DFT results

Compound  Symmetry  System  Functional  Remark  Result
gas-phase reaction Ni(OAc)2 → Ni(OAc) + OAc  -  -  ωB97M(2)//PBE0-D3(BJ)  not checked against measurements; a ground state's spin is unsure  enthalpy of bond dissociation at 298 K 388.1 kJ/mol
Al  Fm-3m, cubic  in shear on (111) along [11-2], other stresses relaxed  r2SCAN  -  shear force per unit deformed area at 1.4% shear strain 0.56 GPa; shear force per unit deformed area at 3.5% shear strain 1.37 GPa; shear force per unit deformed area at 7% shear strain 2.60 GPa; shear force per unit deformed area at 10.5% shear strain 3.37 GPa; shear force per unit deformed area at 14% shear strain 3.84 GPa
gaseous SnCl(OH)3⁻  -  doublet, anion of: chlorotrihydroxotin  ωB97X-D3(BJ)  -  Sn–Cl separation 2.628 angstrom; smallest tin–oxygen internuclear separation (central atom to ligand) 2.007 angstrom; longest centre–ligand distance r_max(Sn–O) 2.038 angstrom; smallest chlorine–tin–oxygen angle 89 degrees; θ_max(Cl–Sn–O) 171 degrees; smallest O–Sn–O bond angle 91 degrees
tetragonal ZrO2  -  Zr-site Ba  r2SCAN  -  Ba–O nearest-neighbour bond length for charge 0 2.46 angstrom; barium displacement from the lattice site in the 0 charge state 0.26 angstrom
Si0.5Ge0.5(100)-(2×1), with one H on each dimer atom  -  O atom (in CO; bonded to C) of reacted CO (inserted into a surface Ge-Si bond), coverage 0.82 per nm²  PBEsol ΔSCF on r²SCAN+rVV10 geometries  one random arrangement of the alloy; other products may be lower; less sure, as electrons probably drifted into a level that the hole pulls down  O 1s core ionization energy (relative to the vacuum level of the surface with no adsorbate, calibrated using one experimental peak) 535.65 eV
gas-phase reaction MoHF4 → MoF3 + HF  -  -  r²SCAN-D4//PBE0-D3(BJ)  not checked against measurements; the products need a change of spin  one-step activation enthalpy at 298 K 161.0 kJ/mol
Mo(s) formation from Mo(PF3)6(g) and 18 HCHO(g) with 18 CO(g), 6 PH3(g) and 18 HF(g) as by-products  -  -  ωB97M-V with measured sublimation enthalpies  this method missed its lab check  ΔH_rxn(298 K) 11.72 eV
RhAl  Pm-3m, cubic  Rh-site Ti  RPBE + defect scattering theory  not checked against measurements; it's magnetic in only some functionals  residual resistivity increase per at.% of defects, dilute limit 26.9 μΩ cm per at.%
atomic H adsorbed on Al/Ni-terminated NiAl(110) precovered with 3.7 (Cp) per nm²  -  1.64 nm² cell  r²SCAN+rVV10//rev-vdW-DF2  the same calculation in rev-vdW-DF2 missed its lab check on clean surfaces; the clean surface's cell may differ in width  E_ads − E_ads(clean surface), positive if weaker 0.02 eV
the gas-phase dissociative ionization e⁻ + GaH3(thf) → GaH3 + THF⁺ + 2 e⁻  -  thf: tetrahydrofuran  r²SCAN-D4//ωB97X-D3(BJ)  not checked against measurements  thermochemical threshold at 0 K 9.67 eV
NiSi  Pnma, orthorhombic  [010](001) slip, between atomic planes 0.93 Å apart, axes b < a < c  r2SCAN  not checked against measurements  unstable stacking-fault energy, relaxed only along the normal 2021 mJ/m²; position of the unstable stacking fault as a fraction of the slip vector (normal relaxation only) 0.5; τ_max (relaxed only along the normal) 22.01 GPa
amorphous In-Ga-Zn oxide (In:Ga:Zn = 1:3:6)  -  Ga atom (neighbours O at 1.86, 1.88, 1.92, 1.95 and 2.07 Å; nearest metal Zn at 2.79 Å; 4.07 Å from the defect) at an O vacancy (charge +1; the missing O was bonded to 2 Ga and 1 Zn; nearest metals Ga at 1.6 Å, Ga at 1.8 Å, Zn at 2.5 Å, Ga at 3.4 Å and Zn at 3.5 Å)  LAK on r²SCAN geometries  not checked against measurements; a learned potential made the glass; the isotropic part lacks core polarization; this form is never the stable one in HSE06  ⁶⁹Ga isotropic hyperfine coupling constant -22.1 MHz; ⁶⁹Ga hyperfine tensor eigenvalue closest to zero -21.6 MHz; intermediate-magnitude principal value of the ⁶⁹Ga hyperfine tensor -22.1 MHz; ⁶⁹Ga hyperfine tensor eigenvalue of greatest magnitude -22.5 MHz